the gas-phase oxidative addition WCp2 + GeH4 → WH(GeH3)Cp2
functional: ωB97X-D3(BJ)
Hirshfeld atomic charge q(W) in the product: 0.16 e